compound; symmetry; theory; electrons per atom (filled shells, In 5p); band centre from the Fermi level (filled shells, In 5p) [eV]; electrons per atom (filled shells, C 2p); band centre from the Fermi level (filled shells, C 2p) [eV]
trigonal C₂In₃La₉; P-3m1; r2SCAN meta-GGA; 2.3; -1.06; 3.0; -2.20